First-principles data

When Ba2NiZn3Si2 (P3m1) is calculated with r2SCAN, the bulk modulus is 55 GPa.
We ran MACE-MPA-0 (machine-learned potential) on K2RuO2F4 (C2/m, No. 12) and found that its bulk modulus is 24 GPa.
When Be2ZnHg5S8 (C2) is calculated with MACE-MPA-0 (machine-learned potential), the bulk modulus is 59 GPa.
We ran PBEsol on Ag3VS3Te (R3m, No. 160) and found that its bulk modulus is 28 GPa.
When Mn2Fe2Ni3 (Imm2, No. 44) is calculated with MACE-MPA-0 (machine-learned potential), the bulk modulus is 137 GPa.
When Y3InN (Pm-3m, No. 221) (lattice fixed to that of Y3TiN) is calculated with SevenNet-l3i5 (machine-learned potential), the bulk modulus is 78 GPa.
When HgZn4S3Se2 (I-4m2, No. 119) is calculated with Stillinger-Weber (force field), the bulk modulus is 73 GPa.
When PbHg4S5 (I4/mmm, No. 139) is calculated with PET-OMat-S (machine-learned potential), the bulk modulus is 59 GPa.
When TiTa2VS8 (P2/m, No. 10) is calculated with rVV10, the bulk modulus is 43 GPa.
We ran SevenNet-l3i5 (machine-learned potential) on PbTi2SnO6 (Amm2, No. 38) and found that its bulk modulus is 56 GPa.
When BiSbSe3 (C2/m) is calculated with LDA, the bulk modulus is 44 GPa.
We ran PET-OMat-S (machine-learned potential) on NiPd3 (Cmmm, No. 65) and found that its bulk modulus is 162 GPa.
When AuNi2InSn4 (P-3m1, No. 164) is calculated with MACE-MPA-0 (machine-learned potential), the bulk modulus is 75 GPa.
When LiAlC4N4 (P-43m, No. 215) is calculated with WC, the bulk modulus is 25 GPa.
When pyrite-type germanium oxide is calculated with LDA, the bulk modulus is 255 GPa. Experimentally, GeO2 (tetragonal, P42/mnm) has a bulk modulus of 259 GPa.
When Sc3Ir2Mg3 (P-62m, No. 189) is calculated with MACE-MPA-0 (machine-learned potential), the bulk modulus is 83 GPa.
We ran MACE-MPA-0 (machine-learned potential) on Mn2Co3PtNi2 (Pmm2, No. 25) and found that its bulk modulus is 178 GPa.
When Hf5Fe4Al (P4/mmm) is calculated with LDA, the bulk modulus is 174 GPa.
When SrCa3Mg4 (P4/mmm, No. 123) is calculated with PET-OMat-S (machine-learned potential), the bulk modulus is 22 GPa.
When Zr2NbRh2 (Immm, No. 71) is calculated with PBEsol, the bulk modulus is 173 GPa.
We ran PBEsol on W4NiGaS8 (F-43m, No. 216) and found that its bulk modulus is 148 GPa.
When MnMoO4 (manganese(II) molybdate) (C2/c, No. 15) is calculated with rVV10 (remark: not the ground state), the bulk modulus is 60 GPa.
When La2RhPt3Si4 (P-4m2, No. 115) is calculated with PET-OMAD-S (machine-learned potential), the bulk modulus is 145 GPa.
We ran PBEsol on CsGeSbBr6 (P312, No. 149) and found that its bulk modulus is 12 GPa.
When PdCu2Li2 (R-3m) (on the lattice of PdCu2Zn2) is calculated with r2SCAN, the bulk modulus is 61 GPa.
We ran PET-OMat-S (machine-learned potential) on Ga4SbAs3 (P6_3mc, No. 186) (lattice fixed to that of Ga4SbP3) and found that its bulk modulus is 82 GPa.
When NiAgRu3 (Cm, No. 8) is calculated with MACE-MPA-0 (machine-learned potential), the bulk modulus is 196 GPa.
We ran SevenNet-l3i5 (machine-learned potential) on Pb3BiO6 (R-3, No. 148) and found that its bulk modulus is 80 GPa.
We ran SevenNet-0 (machine-learned potential) on AlAu7 (P2/m, No. 10) and found that its bulk modulus is 131 GPa.
When HfAuGa (P-62m, No. 189) is calculated with MACE-MPA-0 (machine-learned potential), the bulk modulus is 139 GPa.
We ran PBEsol on V2CTe (P6_3/mmc, No. 194) and found that its bulk modulus is 163 GPa.
We ran PBEsol on K3SF (Pm-3m, No. 221) and found that its bulk modulus is 27 GPa.